{"formula": "Hf3OS5", "sg": "No. 8", "xc": "r²SCAN+rVV10", "bulk modulus [GPa]": 39}
{"formula": "Ba2Mg3F10", "sg": "C2/m", "case": "temperature: 300", "xc": "DFT-r2SCAN", "lattice thermal conductivity in r2SCAN at 300 K in the best direction [W/(m K)]": 1.90, "mean lattice thermal conductivity with one isotope of each element at 300 K by the Boltzmann equation in r2SCAN [W/(m K)]": 1.72, "share of the heat-carrying phonons' scattering that is by four-phonon collisions at 300 K by the Boltzmann equation in r2SCAN [%]": 16.0, "free path beyond which half of the heat is carried at 300 K by the Boltzmann equation in r2SCAN [nm]": 10.8, "lattice thermal conductivity along a at 300 K by the Boltzmann equation in r2SCAN [W/(m K)]": 1.82, "lattice thermal conductivity along b at 300 K by the Boltzmann equation in r2SCAN [W/(m K)]": 1.90}
{"formula": "ZnCoSe2", "sg": "No. 115", "xc": "DFT-r2SCAN", "density [g/cm³]": 5.33, "energy above competing phases [meV/atom]": 5, "cohesive energy [eV/atom]": 3.39}
{"formula": "Mg4HgCd3Zn4As8", "sg": "No. 80", "xc": "DFT-HSE06", "calculated least direct gap [eV]": 0.85}
{"formula": "TaIr", "sg": "Cmcm", "case": "(010) surface", "xc": "DFT-r2SCAN", "surface energy [J/m2]": 2.1}
{"formula": "BaCdSbF", "sg": "No. 129", "xc": "r²SCAN+rVV10", "net magnetic moment [μB/atom]": 0.0}
{"formula": "Sc2S3", "sg": "Cmc21", "xc": "HSEsol", "volume [Å³/atom]": 21}
{"formula": "Mg3Al4C4Se", "sg": "R-3m", "xc": "DFT-r2SCAN", "bulk modulus [GPa]": 126}
{"formula": "Nd2Mn2O7", "sg": "No. 227", "xc": "r²SCAN+U", "density [g/cm³]": 6.44, "energy above competing phases [meV/atom]": 22}
{"formula": "FeAl3N4", "sg": "P63mc", "xc": "DFT-PBEsol", "volume [Å³/atom]": 11}
{"formula": "Ta3Se2", "sg": "No. 139", "xc": "r²SCAN+rVV10", "volume [Å³/atom]": 19}
{"formula": "MgVSiO4", "sg": "No. 74", "xc": "r²SCAN+U", "bulk modulus [GPa]": 179}
{"formula": "CuSbTeSe", "sg": "No. 62", "xc": "DFT-HSE06", "formation energy [eV/atom]": -0.2}
{"formula": "BaSrMg4N4", "sg": "No. 164", "xc": "DFT-r2SCAN", "bulk modulus [GPa]": 97}
{"formula": "TaCu3Po4", "sg": "No. 111", "xc": "DFT-r2SCAN", "density [g/cm³]": 8.69, "energy above competing phases [meV/atom]": 58, "cohesive energy [eV/atom]": 3.55}
{"formula": "LiBa2GaP2S", "sg": "No. 119", "case": "(118) slab", "xc": "DFT-r2SCAN", "surface energy [J/m2]": 0.6}